Calculated properties

DFT-r2SCAN predicts that Gd2Co7-type La2Ni7 has a modulus of elasticity in shear of 48 GPa and a Young's modulus E of 128 GPa.